First-principles data

Ti₂AlC (R-3m, rhombohedral) was studied in r2SCAN, where its occupation n_3d per Ti atom equals 2.8, its occupied Ti 3d band center relative to the Fermi level equals -2.36 eV, its occupation n_3p per Al atom equals 2.4, its occupied Al 3p band center relative to the Fermi level equals -2.68 eV, its occupation n_2p per C atom equals 3.3 and its occupied C 2p band center relative to the Fermi level equals -3.55 eV.
Zr₃Ni₈Au (P3m1, trigonal) was studied in r2SCAN, where its occupation n_4d per Zr atom equals 3.2, its occupied Zr 4d band center relative to the Fermi level equals -2.80 eV, its occupation n_3d per Ni atom equals 8.8, its occupied Ni 3d band center relative to the Fermi level equals -2.13 eV, its occupation n_5d per Au atom equals 9.6 and its occupied Au 5d band center relative to the Fermi level equals -5.41 eV.